DFT results

Calculations on the reaction I* + H* → HI(g) (recombinative desorption) at an adatom and the nearest rest atom (Ge-I and Sn-H) on otherwise clean Ge(111)-2×2 with adatoms (1.66 nm² simulation cell) with r2SCAN+rVV10 (remark: the saddle may be that of another motion) yield a R(I-H) in the transition-state geometry, new bond of 1.70 Å, a TS bond length of the Sn–H bond that is cleaved of 2.33 Å, a TS bond length of the Ge–I bond that is cleaved of 3.85 Å and a lower bound on the imaginary frequency of the transition state of 11 cm-1.